[TASK] trigonal MgSr₂Te₃ [P-3m1]: hole conductivity effective mass (directional harmonic mean) = 0.437 m_0
[DFT (r2SCAN)] rhombohedral CdS [R3m], under uniaxial strain of -1.5% in the [1-100] direction: hole conductivity effective mass (directional harmonic mean) = 0.421 m_0, elastic strain energy = 0.959 meV atom⁻¹, tension-positive uniaxial stress = -0.695 GPa [observed: unstrained CdS (wurtzite, zincblende): hole mass 0.8 m_e (300 K)]
[rev-vdW-DF2] hexagonal BP [P6₃/mmc]: hole conductivity effective mass (directional harmonic mean) = 0.330 m_0
[DFT (PBEsol)] trigonal Al₂InN₄Y [P3m1]: hole conductivity effective mass (directional harmonic mean) = 0.477 m_0, stiffness matrix element C11 = 233.5 GPa, stiffness matrix element C12 = 94.66 GPa, stiffness matrix element C13 = 107.8 GPa, stiffness matrix element C33 = 258.8 GPa